Formula	Space group	System	Functional	Workfunction [eV]
HfWS4	P2_1	(001) surface plane, 11.7 Å film	DFT (r2SCAN)	4.80